DFT results

## tetragonal HgIn2F2 in #139
r²SCAN results
2p orbital population per F atom (occupied states): 5.5
band center ε_2p − EF of occupied F states: -6.44 eV

## monoclinic C2H6FeO6 in #14
r2SCAN+U+rVV10 results
conduction-band effective mass: 12.00 mₑ

## tetragonal ZrTa4Mo5 in #123
r²SCAN results
interband imaginary permittivity ε″ at 3 eV: 19
interband imaginary permittivity ε″ at 5 eV: 16

## SrMg2RhGa in P4/mmm
r²SCAN results
interband imaginary permittivity ε″ at 0.5 eV: 4.6
interband imaginary permittivity ε″ at 0.75 eV: 7.4
interband imaginary permittivity ε″ at 1 eV: 11
interband imaginary permittivity ε″ at 1.25 eV: 12
interband imaginary permittivity ε″ at 1.5 eV: 9.7
interband imaginary permittivity ε″ at 2 eV: 10

## tetragonal VCoNi2 in #123
r²SCAN results
nearest-neighbour Ni–Ni distance: 2.46 angstrom
closest V–Co contact distance: 2.46 angstrom

## orthorhombic K2Zn3SiAs4 in #21
r2SCAN with spin–orbit coupling results
spin splitting ΔEVB: 23 meV
spin-orbit-induced spin splitting in the conduction band: 0.00 meV
spin-splitting strength α in the conduction band: 0.07 eV Å

## monoclinic C9H6BrNO in #14
r2SCAN+rVV10 results
hole mass along an axis tilted 2° from [101]: 4.6 mₑ

## monoclinic SrAg2SnSe2S2 in #5
r2SCAN+rVV10 results
formation energy: -0.83 eV per atom

## Y2CdS4 thiospinel
r2SCAN+rVV10 results
yttrium electric field gradient (Vzz): -0.013 ×10²¹ V/m²
Y-site field-gradient asymmetry parameter: 0.00
cadmium electric field gradient (Vzz): 0.00 ×10²¹ V/m²
sulfur electric field gradient (Vzz): 5.79 ×10²¹ V/m²
S-site field-gradient asymmetry parameter: 0.00
abs(CQ) for S: 9.71 MHz

## SrAuSn4 in Cmcm
r²SCAN results
unscreened Drude plasma frequency ħω_p: 5.16 eV
minimum unscreened plasma energy over polarizations: 2.29 eV
lowest plasmon energy: 12.45 eV
Q_LSP (−ε′/ε″) at 633 nm: 0.25
solar absorptance αs (opaque): 32 %
luminous transmittance T_lum for a 10 nm thin film: 17 %

## Pd2Ge3 in Pnma
r²SCAN results
average atomic basin volume of palladium from Bader analysis: 17.7 Å^3
average atomic basin volume of germanium from Bader analysis: 16.9 Å^3

## K3Fe2H9 in P63/mmc
r²SCAN results
iron electric field gradient (Vzz): 4.98 ×10²¹ V/m²
Fe-site field-gradient asymmetry parameter: 0.86

## BaAu2AlGe in P4/nmm
r²SCAN results
density of states at the Fermi energy: 0.44 per eV per atom

## orthorhombic Ta4Mo3Fe in #47
r²SCAN results
elastic modulus c44: 131 GPa
elastic modulus c55: 74.4 GPa
elastic modulus c66: 79.8 GPa

## monoclinic MnAlW2O8 in #7
r2SCAN+U results
Mn-site μ_spin magnitude (incl. SOC): 4.05 μB

## HfOSe in P213
r2SCAN shifted to the HSE06 gap results
direct optical absorption onset E_onset at 10 μm⁻¹: 4.21 eV
589 nm absorption coefficient due to k-conserving transitions: 0.00 per μm
ideal PCE at 0.5 μm absorber thickness (direct transitions only): 0.0 %